DFT results

With r2SCAN, we obtain for the (Al_{Si} + As_{Si}) complex in 4H-SiC (4H polytype, charge 0, on the Si site with 4 C at 1.89 to 1.90 Å and the Si site with 4 C at 1.88 to 1.89 Å, atom: As with 4 C at 1.89 to 1.93 Å, part of the defect) a ground-state Bader charge of As of 1.34 e. With DD-PBE0 on HSE06 geometries, we obtain for the (In_{Ga} + V_{Ga}) complex in GaN (charge 0, spin 3/2, about Cs symmetry, nucleus: N with 3 Ga at 1.94 Å, with the most spin) a ¹⁴N isotropic hyperfine coupling constant of 10.8 MHz, a dipolar hyperfine coupling T of ¹⁴N (A∥ = A_iso + 2T) of 12.0 MHz, an e²Qq/h (¹⁴N) of 3.74 MHz and a net unpaired spin inside the atomic Voronoi polyhedron of 0.787 electrons. With rev-vdW-DF2, we obtain for the band of the antisymmetric Hf-O stretch of O bonded to three Hf (mixed with the Hf-O stretch of O bonded to two Hf; the 3rd highest in wavenumber of 3 such; one mode per cell) at the reacting site after the step O-H* + (O)2HfCl2* → (O)3HfCl* + HCl (earlier: HfCl4 binds at O-H and loses Cl as HCl, then the grafted group loses Cl as HCl to another O-H; one surface proton had also moved) on hydroxylated monoclinic HfO2(001) (bridging OH density 7.6 nm⁻²) (lateral cell size 1.1 nm²) (remark: not checked against measurements; the product may have lower forms) an out-of-plane IR intensity per cell of 0.0 km/mol. Calculations on the Langmuir–Hinshelwood step acac(a) + NH3(a) → Hacac(a) + NH2(a) over Rh(100) (Hacac: acetylacetone (enol), acac: acetylacetonate) with harmonic transition-state theory on optB88-vdW//rev-vdW-DF2 (remark: the same calculation in rev-vdW-DF2 missed its lab check on barriers) yield a log10 of the forward reaction rate per site in s⁻¹ at unit coverages and 200 °C of 3.9, a log10 of the forward reaction rate per site in s⁻¹ at unit coverages and 300 °C of 5.1, a log10 of the forward reaction rate per site in s⁻¹ at unit coverages and 400 °C of 6.0 and a log10 of the backward rate constant in site⁻¹ s⁻¹ at 300 °C and unit coverages of 5.5. With r²SCAN+rVV10//rev-vdW-DF2, we obtain for the reaction H2* → 2 H* on Ru(10-15) precovered with 1.2 cymene per nm² (1.69 nm² cell, cymene: p-cymene) (remark: the same calculation in rev-vdW-DF2 missed its lab check on clean surfaces' barriers; the top lies below the separated reactants or products) a reverse E_a relative to isolated adsorbed products of 1.14 eV and an apparent activation energy relative to the gas-phase reactant of -1.03 eV. With RPBE//rev-vdW-DF2, we obtain for (CH3)3CN-precovered Mo(321) (3.0 (CH3)3CN per nm²) with adsorbed CH3OH (simulation cell of 1.67 nm² in the surface plane) (remark: the same calculation in rev-vdW-DF2 missed its lab check on clean surfaces; the layer has a lower arrangement that the search missed; the search may have missed a lower arrangement of the layer) an adsorption energy E_ads (negative = bound) of 0.01 eV. With r²SCAN on HSE06 geometries, we obtain for the (Na_{Mg} + V_{Mg}) complex in MgO (charge -1, spin 1, about C2v symmetry, nucleus: O with 4 Mg at 2.02 to 2.17 Å and 1 Na at 2.25 Å, with the most spin, mean of 2 alike) a ¹⁷O NQCC of -12.7 MHz and a net unpaired spin inside the atomic Voronoi polyhedron of 0.668 electrons. Calculations on an O atom (neighbours Ga at 1.85 Å (which has 4 O), In at 2.15 Å (5 O), In at 2.22 Å (6 O), In at 2.23 Å (5 O); 1.47 Å from the defect) at an O vacancy (charge +2; the missing O was bonded to 3 In and 1 Ga; nearest metals In at 2.0 Å, In at 2.1 Å, Ga at 2.3 Å, In at 2.5 Å and Ga at 3.3 Å) in amorphous In-Ga mixed oxide with a molar In-to-Ga ratio of 1:1 with r2SCAN (remark: such values missed their lab check; a learned potential made the glass) yield a ¹⁷O quadrupole coupling C_Q (eQV_zz/h) of 1.54 MHz and an asymmetry parameter η of the electric field gradient tensor of 0.42. With LAK on r²SCAN geometries, we obtain for a Ga atom (bonded to 5 O at 1.87 to 2.03 Å) in amorphous Ga-Zn mixed oxide with a molar Ga-to-Zn ratio of 2:1 (quenched structure 8, no defects) (remark: such values missed their lab check; a learned potential made the glass) a NQCC C_Q for Ga-71 of -9.8 MHz. Calculations on a single Si atom on a pristine freestanding 1H-WSe2 monolayer (at a site where it displaces an atom of the sheet) with r²SCAN+rVV10 (remark: bonds of the sheet break open) yield a distance to the membrane center plane of 1.66 Å, a lateral distance d_lat to the centre of the defect of 1.91 Å, a nearest-neighbor distance from guest Si to sheet Se of 2.13 Å and a nearest-neighbor distance from guest Si to sheet W of 2.54 Å. Calculations on the reaction HF* → F* + H* on Si-terminated HfSi(210) (axes b < c < a) with harmonic transition-state theory on RPBE//rev-vdW-DF2 yield a log10(k_1/s⁻¹), forward step, T = 200 °C of 13.0, a log10(k_1/s⁻¹), forward step, T = 300 °C of 12.9, a log10(k_1/s⁻¹), forward step, T = 400 °C of 12.9, a log10 of the backward rate constant in site⁻¹ s⁻¹ at 300 °C and unit coverages of 1.4 and a log10 of the reactive sticking probability at 300 °C of 0.0. With HSE06, we obtain for the (Al_{Si} + K_{i}) complex in alpha-quartz SiO2 (charge +1, spin 1/2, about C1 symmetry, nucleus: O with 2 Si at 1.61 to 1.62 Å, 2.56 Å from the atom with the most spin) (remark: HSE06, which gave the structure, may spread the hole too far) a ¹⁷O Fermi contact term of -11.8 MHz, an A_dip(¹⁷O) (A∥ = A_iso + 2A_dip) of -9.35 MHz, a ¹⁷O NQCC of -5.06 MHz, a η_Q of 0.13, a net unpaired spin inside the atomic Voronoi polyhedron of 0.051 electrons and a s contribution to the site's PAW-sphere spin magnetisation of 0.002 electrons. Calculations on a rearranged form of fluorinated α-Al2O3(1-102), with terminal F and bridging F, after replacing 1.6 O per nm² by 2 F each (1.22 nm² cell) with r²SCAN+rVV10 (remark: a rebuilt layer, which a real surface needn't reach) yield a vacuum level offset between the modified and unmodified surfaces (modified minus unmodified), referenced to the bulk-like region of the slab of 1.06 eV. Calculations on a Si atom (bonded to 1 O at 1.68 Å, 2 Si at 2.39 to 2.48 Å and 1 Ge at 2.47 Å; 1.3 Å from the defect's centre; 0.3 Å into the Si0.5Ge0.5 from the Si0.5Ge0.5/SiO2 interface at the channel's upper face) at an O vacancy (charge 0; 0.1 Å into the amorphous SiO2 from the Si0.5Ge0.5/SiO2 interface at the channel's upper face) in a stack of HfO2/SiO2/Si0.5Ge0.5(001) (channel strained to Si) with r²SCAN ΔSCF on HSE06 geometries (remark: atoms' shifts narrowly missed their lab check; one small model of the interface; the alloy is an ordered stand-in; the frozen core made Si's shifts 12% too large in test molecules) yield a defect-induced shift in the Si 2p binding energy of the same atom of -0.71 eV. With DD-RSH-CAM, we obtain for Al_{i} in monoclinic As2Se3 (remark: a lower state may be missing; this method missed its lab check) a (+/−) thermodynamic transition level above the valence band edge of 1.33 eV and a (+/−) thermodynamic transition level below the conduction band edge of 0.82 eV. Calculations on La on Hf's site in HfSiO4 in I41/amd (charge 0, spin 1/2, about C1 symmetry, nucleus: Si with 4 O at 1.59 to 1.65 Å, 1.65 Å from the atom with the most spin) with r²SCAN on HSE06 geometries (remark: the defect's images may have set the spin's place; the isotropic part lacks core polarization) yield a ²⁹Si a_iso of 24.1 MHz and an anisotropic part b of the silicon-29 hyperfine interaction (where A∥ = a + 2b) of -0.69 MHz.